formula, case, theory, remark, result
"Co (0001), bare", "reaction EtOH → C2H5O* + H* (by C-H scission; EtOH = ethanol), cell footprint 0.84 nm², gas pressure set to 10 Pa", transition-state theory on optB88-vdW//r2SCAN+rVV10, r2SCAN+rVV10 missed its lab check on sticking probabilities, "log10 of the surface reaction rate constant relative to the adsorbed state, k in s⁻¹, T = 250 °C 4.2"
"Cu (111), bare", "reaction triazole → C2H3N3* (with its ring open; triazole = 1,2,4-triazole), cell footprint 0.88 nm², gas pressure set to 10 Pa", transition-state theory on optB88-vdW//r2SCAN+rVV10, r2SCAN+rVV10 missed its lab check on sticking probabilities; with estimated vibrations, "log10 of the surface reaction rate constant relative to the adsorbed state, k in s⁻¹, T = 250 °C -3.1"
"W (110), bare", "reaction [C4H10O3P]H* + HfCl4 → [C4H10O3P]HfCl3* + HCl at a full inhibitor layer of butylphosphonic acid (bound by BuPO3H2 → PC4H10O3* + ½ H2; 5.4 per nm²), cell footprint 1.48 nm², gas pressure set to 10 Pa", transition-state theory on optB88-vdW//r2SCAN+rVV10, "not checked against measurements; from a constrained structure, not a true saddle; with estimated vibrations", "log10 of the surface reaction rate constant relative to the adsorbed state, k in s⁻¹, T = 250 °C -19.3"
a-SiO₂ with an OH site density of 4.1 sites/nm², "reaction O-H* + HfCl4 → O-HfCl3* + HCl at a full inhibitor layer of butanoic acid (bound by nPrCOOH + OH* → C4H7O2* + H2O; 3.4 per nm²), cell footprint 1.45 nm², gas pressure set to 10 Pa", transition-state theory on HSE06-D3(BJ)//r2SCAN+rVV10, "not checked against measurements; from a constrained structure, not a true saddle; one patch of a glass that a learned potential made; the slab has a lower form; with estimated vibrations", "log10 of the surface reaction rate constant relative to the adsorbed state, k in s⁻¹, T = 250 °C -7.4"
a-Al₂O₃ with an OH site density of 7.2 sites/nm², "reaction O-H* + HfCl4 → O-HfCl3* + HCl at a full inhibitor layer of aniline (bound by aniline + OH* → C6H6N* + H2O; 4.5 per nm²), cell footprint 1.11 nm², gas pressure set to 10 Pa", transition-state theory on HSE06-D3(BJ)//r2SCAN+rVV10, "not checked against measurements; from a constrained structure, not a true saddle; one patch of a glass that a learned potential made; other bonds change too; the slab has a lower form; with estimated vibrations", "log10 of the surface reaction rate constant relative to the adsorbed state, k in s⁻¹, T = 250 °C -35.3"
bare TiN(100), "reaction Mo(PhEt)2 → Mo(PhEt)* + PhEt* (Mo(PhEt)2 = bis(ethylbenzene)molybdenum) at a full inhibitor layer of butanethiol (bound by BuSH → C4H9S* + ½ H2; 5.6 per nm²), less one molecule per cell,, 1.78 nm² cell, gas at 10 Pa", transition-state theory on optB88-vdW//r2SCAN+rVV10, "not checked against measurements; from a constrained structure, not a true saddle; its electronic state is in doubt; the inhibitors move aside, over an unknown barrier; the reference layer relaxed to a lower form; with estimated vibrations", "log10 of the surface reaction rate constant relative to the adsorbed state, k in s⁻¹, T = 250 °C -66.3"
"NH₂/NH-terminated amorphous Si₃N₄ (4.3 NH₂/nm², 4.3 NH/nm²)", "reaction Mo(PhEt)2 → Mo(PhEt)* + PhEt (Mo(PhEt)2 = bis(ethylbenzene)molybdenum) at a full inhibitor layer of acetylacetone (enol) (bound by Hacac + NH2* → C5H7O2* + NH3; 3.4 per nm²), cell footprint 1.16 nm², gas pressure set to 10 Pa", transition-state theory on rev-vdW-DF2//r2SCAN+rVV10, "not checked against measurements; from a constrained structure, not a true saddle; its edge-sharing tetrahedra may be unusually reactive; its electronic state is in doubt; one patch of a glass that a learned potential made; the slab has a lower form; with estimated vibrations", "log10 of the surface reaction rate constant relative to the adsorbed state, k in s⁻¹, T = 250 °C -66.7"
a-HfO₂ with an OH site density of 6.7 sites/nm², "reaction [CH3O3S]* + Hf(NMe2)4 → NMe2* + [CH3O3S]Hf(NMe2)3* (Hf(NMe2)4 = tetrakis(dimethylamido)hafnium) at a full inhibitor layer of methanesulfonic acid (bound by MeSO3H + OH* → CH3SO3* + H2O; 4.2 per nm²), cell footprint 1.19 nm², gas pressure set to 10 Pa", transition-state theory on HSE06-D3(BJ)//r2SCAN+rVV10, "not checked against measurements; from a constrained structure, not a true saddle; one patch of a glass that a learned potential made; the constraint may raise the top; with estimated vibrations", "log10 of the surface reaction rate constant relative to the adsorbed state, k in s⁻¹, T = 250 °C -6.1"
amorphous TiO2 with 4.1 OH per nm², "reaction HfCpCl3 → Hf(C5H5)Cl2* + Cl* (HfCpCl3 = trichloro(cyclopentadienyl)hafnium), 1.46 nm² cell, gas at 10 Pa", transition-state theory on optB88-vdW//r2SCAN+rVV10, r2SCAN+rVV10 missed its lab check on sticking probabilities; one patch of a glass that a learned potential made; the saddle may be that of another motion, "log10 of the surface reaction rate constant relative to the adsorbed state, k in s⁻¹, T = 250 °C 9.3"
"Mo(110), with half a layer of O in threefold hollows (2×1)", "reaction SiMe3(NMe2) → SiMe3* + NMe2* (SiMe3(NMe2) = (dimethylamino)trimethylsilane), 1.12 nm² cell, gas at 10 Pa", transition-state theory on optB88-vdW//r2SCAN+rVV10, r2SCAN+rVV10 missed its lab check on sticking probabilities, "log10 of the surface reaction rate constant relative to the adsorbed state, k in s⁻¹, T = 250 °C 6.2"
bare C54-TiSi2(001), "reaction HfCp(NMe2)3 → Hf(NMe2)3* + C5H5* (HfCp(NMe2)3 = (cyclopentadienyl)tris(dimethylamido)hafnium), 1.57 nm² cell, gas at 10 Pa", transition-state theory on rev-vdW-DF2//r2SCAN+rVV10, this method missed its lab check on sticking probabilities; a higher saddle may lie on the way; the adsorbed molecule has a nearly broken bond; the slab has a lower form; with estimated vibrations, "log10 of the surface reaction rate constant relative to the adsorbed state, k in s⁻¹, T = 250 °C 7.2"
bare Ru(0001), "reaction HfCp(NMe2)3 → C11H22HfN3* + H* (by C-H scission; HfCp(NMe2)3 = (cyclopentadienyl)tris(dimethylamido)hafnium) at a full inhibitor layer of acetylacetone (enol) (bound by Hacac → C5H7O2* + ½ H2; 2.5 per nm²), less one molecule per cell,, 1.57 nm² cell, gas at 10 Pa", transition-state theory on rev-vdW-DF2//r2SCAN+rVV10, not checked against measurements; with estimated vibrations, "log10 of the surface reaction rate constant relative to the adsorbed state, k in s⁻¹, T = 250 °C 4.4"
a-WO₃ surface (4.1 OH nm⁻²) representing the native oxide of tungsten, "reaction O-[C3H9Si]* + MoO2Cl2 → O-MoOCl2(O[C3H9Si])* at a full inhibitor layer of (dimethylamino)trimethylsilane (bound by SiMe3(NMe2) + H* → SiC3H9* + C2H7N; 2.7 per nm²), cell footprint 1.46 nm², gas pressure set to 10 Pa", transition-state theory on ωB97M-V//r2SCAN+rVV10, not checked against measurements; one patch of a glass that a learned potential made; with estimated vibrations, "log10 of the surface reaction rate constant relative to the adsorbed state, k in s⁻¹, T = 400 °C -3.0"
a-InGaZnO₄ with an OH site density of 6.9 sites/nm², "reaction MoO2Cl2 → MoO2Cl* + Cl* at a full inhibitor layer of butanethiol (bound by BuSH + OH* → C4H9S* + H2O; 5.2 per nm²), cell footprint 1.16 nm², gas pressure set to 10 Pa", transition-state theory on optB88-vdW//r2SCAN+rVV10, not checked against measurements; an unconfirmed saddle; one patch of a glass that a learned potential made; the slab has a lower form; with estimated vibrations, "log10 of the surface reaction rate constant relative to the adsorbed state, k in s⁻¹, T = 400 °C 6.6"
"Si(110), with one H on each top Si atom", "reaction BuSH → SBu* + H* (by S-H scission, opening one of the surface's Si-Si bonds; BuSH = butanethiol), 1.25 nm² cell, gas at 10 Pa", transition-state theory on HSE06-D3(BJ)//r2SCAN+rVV10, r2SCAN+rVV10 missed its lab check on sticking probabilities, "log10 of the surface reaction rate constant relative to the adsorbed state, k in s⁻¹, T = 250 °C -3.8"
Cu₂O(100) with 5.6 bridging OH/nm² (model of native copper oxide), "reaction O-H* + Ru(tmm)(CO)3 → O-Ru(CO)3(tmm·H)* (Ru(tmm)(CO)3 = tricarbonyl(trimethylenemethane)ruthenium) at a full inhibitor layer of aniline (bound by aniline + OH* → C6H6N* + H2O; 4.2 per nm²), less one molecule per cell,, cell footprint 1.43 nm², gas pressure set to 10 Pa", transition-state theory on rev-vdW-DF2//r2SCAN+rVV10, "not checked against measurements; from a constrained structure, not a true saddle; with estimated vibrations", "log10 of the surface reaction rate constant relative to the adsorbed state, k in s⁻¹, T = 250 °C -5.4"